MgLa3Ru [No. 221], +1% (001) biaxial strain
functional: r2SCAN+rVV10
electronic density of states near the Fermi level (within about 0.2 eV): 0.907 states/eV per atom
elastic strain energy: 1.711 meV/atom
average of the two in-plane principal stresses (tension taken as positive): 0.839 GPa

Pd6PTe2 [No. 107]
functional: r2SCAN meta-GGA
electronic density of states near the Fermi level (within about 0.2 eV): 0.545 states/eV per atom

Cu3In2Bi [No. 38]
functional: WC
electronic density of states near the Fermi level (within about 0.2 eV): 0.349 states/eV per atom

Zr2AgNi3In2 [No. 115], uniaxial [001] strain of +3%
functional: rev-vdW-DF2
electronic density of states near the Fermi level (within about 0.2 eV): 0.683 states/eV per atom

TaV2Si6 [C222], +3% biaxial strain in the (001) plane, other dimensions held
functional: vdW-DF3-opt2
electronic density of states near the Fermi level (within about 0.2 eV): 0.478 states/eV per atom
elastic strain energy: 29.16 meV/atom
average of the two in-plane principal stresses (tension taken as positive): 10.78 GPa

CoNi5 [No. 123], +1.5% (001) biaxial strain
functional: HSE06 hybrid DFT
electronic density of states near the Fermi level (within about 0.2 eV): 0.408 states/eV per atom
spin polarization ratio near the Fermi energy: -54.21 %
max. atomic spin moment ms: 2.153 Bohr magnetons

FeRhPt4 [No. 38]
functional: SCAN
electronic density of states near the Fermi level (within about 0.2 eV): 0.965 states/eV per atom
spin polarization ratio near the Fermi energy: -3.94 %
max. atomic spin moment ms: 3.486 Bohr magnetons

MnCr2SnSe6 [No. 146], at the lattice parameters of MnCr2GeSe6
functional: DFT (PBEsol)
electronic density of states near the Fermi level (within about 0.2 eV): 0.490 states/eV per atom
spin polarization ratio near the Fermi energy: 8.53 %
max. atomic spin moment ms: 3.142 Bohr magnetons

L12 Fe3Ga, uniaxially strained by +1.5% along [111], zero transverse strain
functional: HSE06 hybrid DFT
electronic density of states near the Fermi level (within about 0.2 eV): 0.400 states/eV per atom
spin polarization ratio near the Fermi energy: -38.87 %
max. atomic spin moment ms: 2.856 Bohr magnetons
experimental value: unstrained Fe3Ga (Fm-3m): ordered moment 2.18 μB (for Fe, 298 K, site D)

WC [P4/nmm]
functional: DFT (PBEsol)
electronic density of states near the Fermi level (within about 0.2 eV): 0.451 states/eV per atom
average electron speed at the Fermi level: 7.500 10⁵ m/s

CSi7 [No. 115], uniaxial [110] strain of -1.5%
functional: GFN1-xTB (tight binding)
electronic density of states near the Fermi level (within about 0.2 eV): 0.042 states/eV per atom
elastic strain energy: 1.392 meV/atom
uniaxial tensile stress (negative in compression): -1.520 GPa

Co5Al [No. 38], non-spin-polarized
functional: BEEF-vdW
electronic density of states near the Fermi level (within about 0.2 eV): 2.190 states/eV per atom